Al5 As1 In1 Sb5 in P3m1, no. 156, at 6 GPa
functional: PET-OMat-S+D3(BJ) (machine-learned potential)
remark: without LO-TO splitting
top zone-centre optical mode: 397 cm⁻¹

B1 Ni1 Rh2 Y1 in P4/mmm, no. 123, -1% uniaxial strain along [100]
functional: PET-MAD-S 1.6 (machine-learned potential)
remark: without LO-TO splitting
top zone-centre optical mode: 522 cm⁻¹

Pd1 Sr1 Zn2 in R3m, no. 160
functional: DFT-PBEsol
remark: without LO-TO splitting
top zone-centre optical mode: 212 cm⁻¹

Cu2ScAlSe4 in I-42m
functional: DFT-r2SCAN
remark: without LO-TO splitting
top zone-centre optical mode: 352 cm⁻¹